Simulation summary

formula  case  theory  remark  result
gaseous TaMe  name: methyltantalum  ωB97M-V//ωB97X-D3(BJ)  -  GS spin multiplicity 3
gaseous RuClBr3⁻  anion of: tribromochlororuthenium  ωB97M-V//ωB97X-D3(BJ)  a ground state's spin is unsure  GS spin multiplicity 4
gaseous CoMe(CO)2  name: dicarbonyl(methyl)cobalt  ωB97M-V//ωB97X-D3(BJ)  -  GS spin multiplicity 3
gaseous RhF(NH2)⁺  cation of: amidofluororhodium  ωB97M-V//ωB97X-D3(BJ)  a ground state's spin is unsure  GS spin multiplicity 3
gaseous MoHCp(CO)3  -  ωB97M-V//PBE0-D3(BJ)  -  ground-state spin degeneracy, 2S+1 1
gaseous SnF3  -  ωB97M-V//PBE0-D3(BJ)  -  multiplicity of the most stable spin state 2
gaseous MoCl(PMe3)  name: chloro(trimethylphosphine)molybdenum  ωB97M-V//ωB97X-D3(BJ)  -  GS spin multiplicity 6
gaseous MnCp2⁻  anion of: bis(cyclopentadienyl)manganese  ωB97M-V//ωB97X-D3(BJ)  -  GS spin multiplicity 1